Simulation summary

Task: estimate the r2SCAN meta-GGA result for ZrRh₄Si₂ (Pnma).
Answer: DOS at EF 0.45 per eV per atom

Q: What does r2SCAN meta-GGA give for Ta₂Nb₄C₃P₃ (C2/c)?
A: The DOS at EF is 0.32 per eV per atom.

Task: estimate the r2SCAN meta-GGA result for Ag₃Sn (Imm2).
Answer: DOS at EF 0.27 per eV per atom

Q: What does r2SCAN meta-GGA give for C14 Laves phase Li₂Ca?
A: The DOS at EF is 0.65 per eV per atom.